half-monolayer (2×1) phase of O in triply coordinated sites on Mo(110), surface Mo atom (bonded to H, O and 10 Mo; 1.1 Å below the adsorbate-free surface's top heavy atom) beside intact adsorbed SiH4, θ = 0.89 nm⁻² by PBEsol ΔSCF on r2SCAN+rVV10 geometries (remark: its lab check passed, but had no case like this; at best metastable, as a reacted form is lower) -> molybdenum 3d5/2 electron binding energy below the Fermi level after calibration against a single experimental peak 228.00 eV, XPS chemical shift of Mo 3d5/2 from the substrate component 0.11 eV